gaseous AlBr by ωB97M-V//PBE0-D3(BJ) => ground-state spin multiplicity 1
clean MgO(100) surface, surface Mg atom (bonded to 4 O, and to 2 F of the adsorbate; 0.2 Å above the adsorbate-free surface's top heavy atom) beside reacted F2 (split into 2 × F (on Mg)), at a coverage of 0.71/nm² by r2SCAN ΔSCF on r2SCAN+rVV10 geometries (remark: its lab check passed, but had no case like this; other products may be lower) => core-level Mg 2p3/2 binding-energy shift (relative to the substrate's own line) 0.99 eV, initial-state part of the Mg 2p3/2 shift (relative to the substrate's own line) 0.55 eV, final-state (screening) part of the Mg 2p3/2 shift (relative to the substrate's own line) 0.44 eV
gaseous Si(CH2tBu)Cl3, name: trichloro(neopentyl)silane by ωB97M-V//ωB97X-D3(BJ) => change in the cation's energy on relaxing from the neutral's geometry -0.79 eV
AlN (P63mc), inversion domain boundary of the type IDB* on (10-10) by HSE06 on r2SCAN geometries (remark: not checked against measurements) => fault energy 242 mJ/m²
the gas-phase dissociation SnCl2(NHMe2) → SnCl2 + HNMe2 by B2GP-PLYP-D3(BJ)//ωB97X-D3(BJ) (remark: not checked against measurements) => bond dissociation energy at 0 K 1.20 eV
rutile (100) TiO2/GeO2 SL, 2 and 1 cation planes in turn, stress-free, space group Pnnm by HSE06 on r2SCAN+rVV10 geometries (remark: not checked against measurements) => calculated band gap 3.28 eV
Br-covered Rh(111) (4.0 Br atoms per nm² on the terrace), etch step *RhBr2 + *Br → RhBr3(g) (the Rh is an adatom, and takes Br from the terrace), periodic surface cell, 0.99 nm² in area by RPBE//r2SCAN+rVV10 (remark: not checked against measurements; its electronic state is in doubt; r2SCAN+rVV10's magnetism here may be an artefact; the product is barely a minimum) => reaction energy (to the adsorbed products, before desorption) 0.32 eV
amorphous InGaZnO4 of low density (5.53 g/cm³), O atom (bonded to 2 In and 2 Zn; 3.30 Å from the defect) at an O vacancy (charge +2; the missing O was bonded to 3 In; nearest metals In at 2.3 Å, In at 2.4 Å, In at 3.0 Å, Ga at 3.5 Å and In at 3.6 Å) by LAK on r2SCAN geometries (remark: such values missed their lab check; a learned potential made the glass; includes a lasting rearrangement of the glass) => quadrupole coupling C_Q of ¹⁷O 1.01 MHz
substitutional N at the O site in amorphous Ga2O3, O site, host d(O–Ga) = 1.86, 1.94, 2.05, 2.08 Å, EF = E_CBM, μ = ½E(N2) and ½E(O2) by DD-PBE0 (remark: a learned potential made the glass; not checked against measurements, and a related check on crystals missed; one site in one model) => formation energy (charge +1) 6.44 eV, formation energy (charge -1) 2.58 eV
amorphous Al2O3 with 7.2 OH/nm², reaction O-[C4H12NSi]* + Mo(NMe2)4 → O-Mo(NMe2)3* + [C4H12NSi]NMe2 (Mo(NMe2)4 = tetrakis(dimethylamido)molybdenum) at a full inhibitor layer of bis(dimethylamino)dimethylsilane (bound by SiMe2(NMe2)2 + H* → SiC4H12N* + C2H7N; 1.8 per nm²), 1.11 nm² of surface per supercell by r2SCAN+rVV10 (remark: an unconfirmed saddle; its electronic state is in doubt; one patch of a glass that a learned potential made; the slab has a lower form) => reacting Si-N distance at the transition state 1.86 Å, reacting Mo-O distance at the transition state 2.33 Å, reacting Si-O distance at the transition state 2.24 Å, reacting Mo-N distance at the transition state 2.21 Å
gaseous BCl2(NH2), name: aminodichloroborane by PBE0-D3(BJ)//ωB97X-D3(BJ) => vertical ionization energy 10.74 eV
F-covered W(110) (8.0 F atoms per nm² on the terrace), etch step *WOF2 + *F → WOF3(g) (the W is an adatom, and takes F from the terrace), periodic surface cell, 1.13 nm² in area by r2SCAN+rVV10 (remark: not checked against measurements; a higher saddle may lie on the way; the open-shell product is less sure; the saddle may be that of another motion) => overall barrier (largest rise from any state to a later one, desorption included) 4.59 eV
gaseous BiPh3, name: triphenylbismuth by ωB97M-V//ωB97X-D3(BJ) (remark: not checked against measurements; the ion is at best metastable) => adiabatic electron affinity -0.07 eV, anion vertical detachment energy 0.70 eV
atomic Cl on the Mo(110) surface, 1.8 Cl atoms/nm², most stable site by BEEF-vdW on rescaled rev-vdW-DF2 geometries (remark: the same calculation in rev-vdW-DF2 missed its lab check on pure metals) => adsorption energy (Cl taken from gaseous HCl minus ½ H2, negative if exothermic) -1.93 eV
SrHfO3 in the perovskite structure with 1 La and 1 N substituting for Sr and O, respectively, per 8 f.u., minimum-energy configuration among those sampled, fully optimized, Pm symmetry, a ≤ b ≤ c in pseudocubic notation, monodomain, clamped-cell response at 0 K by r2SCAN+rVV10 with PBEsol's Born charges and ε∞ (remark: not checked against measurements) => permittivity between fields of ±1 MV/cm (along c) 30.2, polarization induced by 1 MV/cm (along c) 2.58 μC/cm², energy density stored at 1 MV/cm (along c) 1.29 J/cm³
B2H6 adsorbed at the bare (110) facet of RuAl, molecularly adsorbed at 1.00 per nm² by r2SCAN+rVV10 (remark: at best metastable, as a reacted form is lower in r2SCAN+rVV10) => shortest bond from adsorbate B to surface Ru 2.15 Å, shortest bond from adsorbate H to surface Ru 1.88 Å, largest change in B-H bond length on adsorption 0.061 Å
gaseous CF3CH=CF2, name: 1,1,3,3,3-pentafluoropropene by PBE0-D3(BJ)//ωB97X-D3(BJ) => vertical ionization energy 11.05 eV, adiabatic ionization energy 10.50 eV
non-crystalline Hf0.5Zr0.5O2 layer over a non-crystalline SiO2 underlayer, O atom (bonded to 3 Zr at 2.04 to 2.12 Å; 1.6 Å into the amorphous Hf0.5Zr0.5O2 from the interface) in a stack by r2SCAN ΔSCF on HSE06 geometries (remark: atoms' shifts narrowly missed their lab check; one small model of the interface) => core-level O 1s binding-energy shift (relative to the mean line inside the amorphous Hf0.5Zr0.5O2) 0.49 eV
gas-phase dissociative electron attachment e⁻ + Sn(vinyl)4 → Sn(vinyl)3 + C2H3⁻ by r2SCAN-D4//ωB97X-D3(BJ) (remark: not checked against measurements) => thermochemical threshold energy at 0 K 2.45 eV
amorphous In-Zn oxide (In:Zn = 1:5), interstitial H (charge 0; as H on metal; nearest metals Zn at 1.7 Å, Zn at 1.7 Å, In at 2.8 Å, Zn at 3.0 Å and In at 3.0 Å) by r2SCAN meta-GGA (remark: not checked against measurements; a learned potential made the glass; the structure isn't a minimum in HSE06; this form is never the stable one in HSE06) => standard deviation of the whole ESR pattern from In, Ga and H hyperfine splittings 8.6 mT, standard deviation of the whole ESR pattern from In, Ga and H hyperfine splittings (without the nucleus that adds most) 7.2 mT, participation ratio of the spin (as a share of a cell of about 150 atoms) 0.102
gas-phase reaction Zn(SiMe3)2 → Zn(SiMe3) + SiMe3 by a collision-limit estimate on ωB97M(2)//PBE0-D3(BJ) (remark: not checked against measurements) => log10 of an upper bound on the high-pressure rate constant in s⁻¹ (200 °C) -10.4, log10 of an upper bound on the high-pressure rate constant in s⁻¹ (300 °C) -5.3, log10 of an upper bound on the high-pressure rate constant in s⁻¹ (400 °C) -1.6
amorphous Ga-Zn oxide (Ga:Zn = 1:5), Zn atom (neighbours O at 1.95, 1.98 and 2.04 Å; H at 1.69 Å; nearest metal Zn at 2.74 Å; 1.69 Å from the defect) at interstitial H (charge 0; as H on metal; nearest metals Zn at 1.7 Å, Zn at 1.7 Å, Ga at 2.9 Å, Zn at 3.0 Å and Zn at 3.1 Å) by HSE06 on r2SCAN geometries (remark: a learned potential made the glass; the structure isn't a minimum in HSE06; the isotropic part lacks core polarization; this form is never the stable one in HSE06) => isotropic ⁶⁷Zn hyperfine coupling 7.2 MHz, principal ⁶⁷Zn hyperfine value (smallest in size) -0.1 MHz, principal ⁶⁷Zn hyperfine value (middle in size) -1.9 MHz, principal ⁶⁷Zn hyperfine value (largest in size) 23.7 MHz
breaking of the In-P bond in a cluster model of InP, In(OH)2(H2O)-PH2, on reaction with HCl in the aqueous phase, 3 extra explicit H2O, [preassociated etchant] = 1 M, via initial coordination of the entering group to the metal by ωB97M-V/SMD//B3LYP-D4 (remark: this method missed its lab check; includes the metal's uptake of water; the metal may hold too few waters) => Gibbs energy of the reactant complex relative to the separated reactants (25 °C) -49.5 kJ/mol, Gibbs energy of the first transition state relative to the separated reactants (In-Cl forms, 25 °C) -38.8 kJ/mol, Gibbs energy of the first intermediate relative to the separated reactants (with the bond whole and a new group other than water on the metal, 25 °C) -74.3 kJ/mol, Gibbs energy of the second transition state relative to the separated reactants (H transfer, 25 °C) 19.7 kJ/mol, Gibbs energy of the second intermediate relative to the separated reactants (with the bond whole and a new group other than water on the metal, 25 °C) -41.7 kJ/mol, Gibbs energy of the third transition state relative to the separated reactants (In-P breaks, 25 °C) -41.1 kJ/mol
bare Mo(110) versus amorphous SiO2 with 4.1 OH per nm², initial uptake of bis(tert-butylimido)bis(dimethylamido)molybdenum after the inhibitor bis(dimethylamino)dimethylsilane (100 Pa; a full layer wherever it stays), precursor at 10 Pa by transition-state theory on optB88-vdW//r2SCAN+rVV10 (no better than guessing on published processes) (remark: r2SCAN+rVV10 missed its lab check on sticking probabilities; first steps on ideal surfaces, not a film's selectivity; one patch of a glass that a learned potential made; the slab has a lower form; this approach missed its lab check on selectivity; uptake on Mo(110) is rough; uptake on SiO2 is rough) => log10 of the uptake rate on Mo(110) over that on SiO2 (150 °C) -28.2, log10 of the uptake rate on Mo(110) over that on SiO2 (250 °C) -22.5, log10 of the uptake rate on Mo(110) over that on SiO2 (350 °C) -18.7
tetragonal (P42/nmc) HfO2:Sc,H with Sc at a cation-site fraction of 3.12% and H at an anion-site fraction of 1.56%, relaxed lattice parameters and positions (zero stress), one Hf31ScO63H SQS, no configurational averaging by r2SCAN+rVV10 (remark: not checked against measurements) => shortest edge of the pseudocubic cell 5.045 Å, middle edge of the pseudocubic cell 5.045 Å, longest edge of the pseudocubic cell 5.169 Å
an isolated pair of neutral Ar and Ag atoms, lowest electronic state found, relative to the separate atoms by scalar-relativistic CCSD(T) (remark: not checked against measurements) => interaction energy (0.7 Å apart) 532.4 eV, interaction energy (0.8 Å apart) 315.4 eV, interaction energy (0.9 Å apart) 192.7 eV, interaction energy (1 Å apart) 122.4 eV, interaction energy (1.1 Å apart) 80.31 eV, interaction energy (1.2 Å apart) 53.66 eV
clean Cu(111) surface, inhibitor layer of methanethiol (bound by MeSH → CH3S* + ½ H2), 1.48 nm² of surface per supercell by r2SCAN+rVV10 (remark: this method missed its lab check on layers' densities and losses) => reaction energy per added molecule (from 4 to 4.7 per nm²) -1.22 eV, reaction energy per added molecule (from 4.7 to 5.4 per nm²) -1.30 eV, reaction energy per added molecule (from 5.4 to 6.1 per nm²) -1.31 eV, reaction energy per added molecule (from 6.1 to 6.7 per nm²) 0.19 eV
an isolated pair of neutral Al and W atoms, lowest electronic state found, relative to the separate atoms by scalar-relativistic PBE0 (remark: not checked against measurements) => interaction energy (0.25 Å apart) 9066.8 eV, interaction energy (0.3 Å apart) 5755.2 eV, interaction energy (0.35 Å apart) 3844.2 eV, interaction energy (0.4 Å apart) 2674.5 eV, interaction energy (0.45 Å apart) 1909.7 eV, interaction energy (0.5 Å apart) 1383.0 eV
Si, substitutional Cr (CrSi), charge 0, spin 1, about Td symmetry, nucleus: Si with 3 Si at 2.35 Å and 1 Cr at 2.44 Å, 2.44 Å from the atom with the most spin, mean of 4 alike by DD-PBE0 on HSE06 geometries (remark: may be spin-contaminated) => net spin on the atom (in its Voronoi cell) -0.141 electrons
gaseous WCl3Br, name: bromotrichlorotungsten by binary-encounter-Bethe (BEB) theory on Hartree-Fock orbitals with an ωB97M-V threshold (remark: not checked against measurements; Hartree-Fock's electronic state may differ from DFT's) => peak total electron-impact ionization cross section 16.8 Å², electron energy at the peak of the ionization cross section 70 eV
HfSiO4 (I41/amd), silicon–oxygen divacancy (VSi–VO), charge -3, spin 1/2, about Cs symmetry, nucleus: O with 1 Si at 1.60 Å and 2 Hf at 2.11 to 2.25 Å, 5.74 Å from the atom with the most spin by HSE06 hybrid DFT => isotropic ¹⁷O hyperfine coupling a -13.8 MHz, axial ¹⁷O hyperfine coupling b (A∥ = a + 2b) -0.99 MHz, quadrupole coupling eQVzz/h of ¹⁷O -2.78 MHz, field-gradient asymmetry η 0.53, net spin on the atom (in its Voronoi cell) 0.007 electrons, net s spin on the atom (in its PAW sphere) 0.001 electrons
NiSi (Pmmn), (011) surface on top, current in-plane and orthogonal to [100], single-crystal, purely diffuse surfaces, a the shorter of the a and b axes by r2SCAN + a Boltzmann size-effect model (remark: not checked against measurements; its bulk resistivity comes from a calculation that missed its lab check) => thin-film resistivity at 295 K (5 nm thick) 22.6 μΩ cm, thin-film resistivity at 295 K (10 nm thick) 15.8 μΩ cm, thin-film resistivity at 295 K (20 nm thick) 12.1 μΩ cm